MVS run on BaSrTl2I6 [R3] finished: computed widest gap near the Fermi level = 4.116 eV, computed gap between filled and empty levels = 4.116 eV
r2SCAN+SOC run on Cu2Pt3Ba [P6/mmm, No. 191], Rb_Ba center, site fraction 1/6 finished: density of states within about 0.4 eV of the Fermi level = 0.542 states/eV per atom